DD-r2SCAN predicts that a Ni dopant on an Al site (Ni_Al) in sapphire (aluminum oxide) (ground-state structure at each charge state q) (remark: not checked against measurements) has a relaxation volume in charge state 0 of 1.2 Å^3.
HSE06 on r2SCAN geometries predicts that a Ga atom (bonded to 4 O at 1.78 to 1.87 Å) in a-InGaZnO4 obtained at a quenching rate of 270 K ps⁻¹ (quenched sample no. 2, free of defects) (remark: such values missed their lab check; a learned potential made the glass; the sign means little, as η is near 1) has a ⁷¹Ga quadrupolar coupling constant C_Q of -18.2 MHz.
RPBE//rev-vdW-DF2 gives the reaction Al(N(CH3)2)(dmap)* → Al(dmap)* + N(CH3)2* on Al/Ni-terminated NiAl(110) (dmap: 1-dimethylamino-2-propoxide) a transition-state energy relative to the adsorbed reactant of 1.08 eV.
scalar-relativistic Hartree-Fock predicts that a neutral Si atom interacting with a neutral Rb atom in vacuum (lowest electronic state found, relative to the separated-atom limit) (remark: not checked against measurements) has a pair potential V(r) at r = 1.1 Å of 80.99 eV, a pair potential V(r) at r = 1.2 Å of 56.06 eV, a pair potential V(r) at r = 1.3 Å of 38.84 eV, a pair potential V(r) at r = 1.4 Å of 27.13 eV, a pair potential V(r) at r = 1.5 Å of 19.21 eV and a pair potential V(r) at r = 1.6 Å of 13.83 eV.
rev-vdW-DF2 gives CH3CHO adsorbed on the W (110) facet a nearest-neighbour C_ads–W_surf distance of 2.30 Å, a nearest-neighbour H_ads–W_surf distance of 1.98 Å, a nearest-neighbour O_ads–W_surf distance of 2.08 Å, a longest intra-adsorbate C-H bond length of 1.18 Å, an intramolecular C–C bond length of the adsorbed species of 1.52 Å and an intramolecular C–O bond length of the adsorbed species of 1.46 Å.
r2SCAN+rVV10 gives an unsupported (11-20) nanosheet of 10 cation layers taken from the wurtzite polymorph of ZnO (P6_3mc) (1 O replaced by NH on each surface per 29 Å² cell) (remark: not checked against measurements) an average bond length d_avg between surface NH and its 3 coordinating cations of 1.93 Å, a mean QTAIM charge of surface NH with 3 nearest-neighbour cations of -1.01 e, a mean surface M–(μ_3-O) bond distance of 1.90 Å and an average Bader charge of surface O_3c of -1.23 e.
HSE06 predicts that HfGeTe (P4/nmm) (r2SCAN structure) has an average Fermi velocity of 9.24 ×10⁵ m/s.
DD-PBE0 gives hydrogen interstitial (H_i) in amorphous Ga-Zn oxide with Ga:Zn = 1:2 (remark: a learned potential made the glass; not checked against measurements) a standard deviation over sites of the (+1/-1) transition level (only hydride configurations counted for charge -1) of 0.16 eV.
r2SCAN+rVV10 predicts that zinc blende AlN with La on 8.33% of the cation sites (stress-free, one quasi-random Al44La4N48 cell) (remark: not checked against measurements) has a unit-cell edge length a of 4.462 Å.
RPBE//rev-vdW-DF2 predicts that adsorbed CH3NCH2 on the Si-terminated (011) facet of IrSi (axes chosen so that b < a < c) (remark: the same calculation in rev-vdW-DF2 missed its lab check on binding energies) has a harmonic free energy of adsorption at 10 Pa and 200 °C of 0.48 eV, a harmonic free energy of adsorption at 10 Pa and 300 °C of 0.74 eV and a harmonic free energy of adsorption at 10 Pa and 400 °C of 1.01 eV.
HSE06 on r2SCAN geometries gives a Zn atom (neighbours O at 1.92, 1.96, 1.97 and 2.08 Å; nearest metal In at 2.89 Å; 2.33 Å from the defect) at interstitial H (charge +1; as a hydroxyl; nearest metals Zn at 2.3 Å, Zn at 2.4 Å, Zn at 2.5 Å, Zn at 2.6 Å and In at 2.7 Å) in non-crystalline In–Ga–Zn oxide with [In]:[Ga]:[Zn] = 1:1:4 (remark: such values missed their lab check; a learned potential made the glass; the sign means little, as η is near 1) a zinc-67 quadrupolar coupling C_Q of -18.8 MHz and an asymmetry ηQ of the quadrupole coupling tensor of 0.89.
PBEsol on HSE06 geometries predicts that a W dopant on a Ga site (W_Ga) in beta-gallium(III) oxide (C2/m) (charge +2, spin 1/2, on the Ga site with 6 O at a mean 2.00 Å, about Cs symmetry, nucleus: Ga with 4 O at 1.81 to 1.93 Å, 3.4 Å from the atom with the most spin) has a nuclear quadrupole coupling constant (NQCC) of gallium-69 of 31.4 MHz and a Voronoi spin population of the atom of 0.001 electrons.
transition-state theory on HSE06-D3(BJ)//r2SCAN+rVV10 predicts that the reaction HfCp2Cl2 → Hf(C5H5)2Cl* + Cl* (HfCp2Cl2 = dichlorobis(cyclopentadienyl)hafnium) on amorphous HfO2 with 6.7 OH per nm² (1.19 nm² cell, gas at 10 Pa) (remark: r2SCAN+rVV10 missed its lab check on sticking probabilities; a lower path may exist; one patch of a glass that a learned potential made) has a decadic logarithm of the rate coefficient in s⁻¹ for reaction out of the adsorbed state at 250 °C of 4.7.
r2SCAN predicts that a substitutional Li dopant (Li_Ir) in face-centered cubic iridium (remark: the same calculation in PBEsol missed its lab check) has a relaxation volume ΔV_rel of -2.6 Å^3, a dE_f/dε for biaxial strain in the (111) plane, tension positive of 92 meV/% and a formation energy change per unit tensile strain under [100] uniaxial stress of 27 meV/%.
ωB97X-D3(BJ) gives the gas-phase conversion of WOCl4 to WO(SiCl3)Cl3 via silylation by SiHCl3 with release of HCl a Δ‡S at 298 K and 1 bar (singlet PES, referenced to separated reactants) of -170.8 J/(mol K) and a ZPE contribution to ΔH‡ relative to the separated reactants on the singlet surface of -4.6 kJ/mol.
PBEsol predicts that oxygen-deficient tetragonal HfO2 (P42/nmc), 3.12% of O sites vacant with no charge compensation (lattice-matched to the (001) plane of the polar phase at 0% biaxial strain, in its own lowest-energy orientation, Hf32O62 supercell) (remark: not checked against measurements; the tetragonal cell has distorted in this method) has a shortest edge length of the pseudo-cubic unit cell of 5.014 Å, a length of the middle pseudocubic axis of 5.074 Å and a longest pseudocubic lattice parameter of 5.227 Å.
r2SCAN+rVV10 gives SiMe2(NMe2)2 adsorbed on amorphous Si3N4 with 4.3 NH2 and 4.3 NH per nm² (coverage 0.86 per nm², intact) (remark: one small patch, and a learned potential made the glass; the surface is metastable, as it has a lower form) a smallest H-acceptor separation among surface-donated N-H···N hydrogen bonds of 2.31 Å, a largest change in Si–N bond distance upon adsorption of 0.037 Å, a largest change in C–N bond distance upon adsorption of 0.016 Å and a largest change in C–H bond distance upon adsorption of 0.012 Å.
r2SCAN gives H in an interstitial position (H_i) in hexagonal Ta2AlC (P63/mmc) (most favorable position, H surrounded by 3 Al and 2 Ta atoms) (remark: rough, from a coarse k-mesh) a relaxation volume ΔV_rel of -0.1 Å^3.
ωB97M-V/SMD//B3LYP-D4 gives the wet-etch step in which aqueous HF2⁻ breaks the Ge-O bond of the GeO2 cluster model Ge(OH)3-OGeH3 (3 additional explicit H₂O, etchant at 1 mol L⁻¹, associative reaction path) (remark: this method missed its lab check) a Gibbs free energy barrier at 25 °C (largest rise from the reactants or any preceding minimum) of 36.4 kJ/mol, a log10(k_Eyring/s⁻¹) per bond at 25 °C with 1 mol/L etchant of 6.4 and a per-bond log_10(k_TST/L mol⁻¹ s⁻¹) at 25 °C in the dilute limit of 6.4.
B2GP-PLYP-D3(BJ)//ωB97X-D3(BJ) predicts that the gas-phase dissociative electron attachment e⁻ + GeMeI3 → GeI3 + CH3⁻ (remark: not checked against measurements) has an Eth (thermochemical, 0 K) of 2.98 eV.
PBEsol gives the band of the C-H stretch of CH2 bonded to C and N (the 2nd highest in wavenumber of 3 such; one mode per cell) at the reacting site after the step N-H* + Hf(NEtMe)4 → N-Hf(NEtMe)3* + HNEtMe on AlN(10-10) passivated with one NH2 group on every outermost Al and one H atom on every outermost N (A_cell = 0.9 nm²) (remark: not checked against measurements; the product may have lower forms; rough, from few k-points) an IR intensity per cell summed over both in-plane directions of 3.8 km/mol.
HISS gives interstitial O near the interface of HfO2/SiO2 on Si(110) (0.7 Å into the amorphous SiO2 from interface 3, the second interface of SiO2 with HfO2, bonded to 1 Hf + 1 O at charge 0, bonded to 3 Hf at charge -2) (remark: one site in one model; one charge is only metastable; a lower state of another sort isn't counted; the same calculation in HSE06 missed its lab check) a 0/-1 trap level above the silicon valence band edge of -1.03 eV.
LAK on r2SCAN geometries gives an O atom (neighbours Ga at 1.92 Å (which has 4 O), Ga at 1.95 Å (4 O), Zn at 2.03 Å (4 O), Zn at 2.10 Å (4 O); 3.13 Å from the defect) at an O vacancy (charge +1; the missing O was bonded to 2 Ga and 1 Zn; nearest metals Ga at 1.8 Å, Zn at 2.0 Å, Ga at 2.7 Å, Ga at 3.5 Å and Ga at 3.6 Å) in gallium zinc oxide (amorphous, 1 Ga per 1 Zn) (remark: not checked against measurements; a learned potential made the glass; this form is never the stable one in HSE06) a ¹⁷O isotropic hfcc of -30.5 MHz, a principal ¹⁷O HFCC (smallest in magnitude) of -21.1 MHz, an oxygen-17 principal hyperfine parameter A of intermediate magnitude of -21.4 MHz and a largest-magnitude principal value of the ¹⁷O hyperfine tensor of -49.2 MHz.
rev-vdW-DF2 predicts that AlH2(hexafluoroacetylacetonate) adsorbed on Rh(111) (hfac: hexafluoroacetylacetonate) (remark: this method missed its lab check on binding energies; some starts fell apart, so it may be short-lived) has a harmonic free energy of adsorption at 10 Pa and 200 °C of -1.58 eV, a harmonic free energy of adsorption at 10 Pa and 300 °C of -1.26 eV and a harmonic free energy of adsorption at 10 Pa and 400 °C of -0.95 eV.
transition-state theory on optB88-vdW//r2SCAN+rVV10 (no better than guessing on published processes) predicts that the initial uptake of tetrakis(dimethylamido)hafnium after the inhibitor butylphosphonic acid (100 Pa; a layer with a one-molecule gap in each cell wherever it stays) on TiN(111) with a monolayer of O occupying the next N sites and an H:O ratio of 1:3 in that layer, versus amorphous HfO2 with 6.7 OH per nm² (precursor partial pressure 10 Pa) (remark: r2SCAN+rVV10 missed its lab check on sticking probabilities; first steps on ideal surfaces, not a film's selectivity; one patch of a glass that a learned potential made; this approach missed its lab check on selectivity; uptake on HfO2 may be too high; uptake on oxidised TiN is rough) has a log₁₀(r(oxidised TiN)/r(HfO2)), T = 150 °C of 0.0 and a log₁₀(r(oxidised TiN)/r(HfO2)), T = 250 °C of 0.3.
rev-vdW-DF2 gives the band of the Si-N stretch of NH2 bonded to Si (mixed with the motion of the slab's own bonds; one mode per cell) at the reacting site before the step N-H* + SiMe3(NMe2) → N-SiMe3* + HNMe2 on α-cristobalite SiO2(101) with 4.9 NH2 per nm² (1.6 nm² cell) (remark: such values missed their lab check in r2SCAN+rVV10; one of several forms of this termination) a harmonic vibrational wavenumber ν̃ of 860 cm-1.
r2SCAN+rVV10 gives the reaction BH3(g) → BH2* + H* (dissociative adsorption) at the two atoms of one dimer (bare Si and bare Si) on clean Si(001)-2×1 with one Ge atom just underneath the site (lateral cell area of 2.36 nm²) a zero-point energy correction to the activation energy from the adsorbed state of -0.04 eV, a ΔZPE of the transition state relative to the separated reactants of 0.06 eV, a zero-point vibrational energy (ZPVE) correction to the adsorption energy of the reactant before it reacts of 0.10 eV and a zero-point energy correction to the reaction energy from the separated reactants to the product of 0.07 eV.
harmonic transition-state theory on optB88-vdW//rev-vdW-DF2 predicts that CH2N* decomposition to HCN* + H* on the Si termination of C49-TiSi2(021) in the a < c < b cell setting (remark: the same calculation in rev-vdW-DF2 missed its lab check on barriers) has a base-10 logarithm of the forward reaction rate constant in s⁻¹ at 200 °C of 5.1, a base-10 logarithm of the forward reaction rate constant in s⁻¹ at 300 °C of 6.5, a base-10 logarithm of the forward reaction rate constant in s⁻¹ at 400 °C of 7.4 and a log10 kb (s⁻¹ per site, unit coverages) at 300 °C of 7.2.
PBE0-D3(BJ)//ωB97X-D3(BJ) gives the gas-phase ion-pair formation e⁻ + MoCp2(NH2)2 → MoCp2(NH2)⁺ + NH2⁻ + e⁻ (remark: not checked against measurements) an Eth (thermochemical, 0 K) of 6.62 eV.
r2SCAN-D4/SMD//B3LYP-D4 predicts that Al–N bond cleavage in Al(OH)2(H2O)-NHAl(OH)2(H2O) (a cluster model of AlN) by Cl⁻ in aqueous solution (3 additional explicit water molecules, 1 M etchant, pathway in which the metal first binds the incoming group) (remark: this method missed its lab check; the change with temperature is unreliable; the metal has fewer neighbors than in many solids, so may react far more easily than its film; the metal may hold too few waters; ωB97M-V's barriers on metals are below measured ones; forms with a further bridge, which can be much lower, were left out) has a log10(k_Eyring/s⁻¹) per bond at 80 °C with 1 mol/L etchant of 4.4.
rev-vdW-DF2//r2SCAN+rVV10 predicts that AlMe2Cl adsorbed on bare monoclinic WO3(001) (coverage 0.92 per nm², reacted: split into AlCH3Cl (on O and W) and CH3 (on O), 1 Al-C bond opened) (remark: not checked against measurements; electrons probably enter the slab's conduction band, so it's sensitive to the cell and method; counts from the monomer, though the vapour can be largely dimers; other products may be lower) has an adsorption energy of the reacted state relative to the gas-phase molecule (negative if exothermic) of -2.50 eV.
PBEsol gives zinc- and zirconium-codoped wurtzite AlN, with 16.7% and 16.7% of cation sites occupied, respectively ((0001) monodomain film, in-plane biaxial strain +2%, a single quasi-random Al32Zn8Zr8N48 configuration) (remark: the same calculation in r2SCAN+rVV10 missed its lab check) a d33,f (clamped film, out-of-plane) of 14.16 pm/V.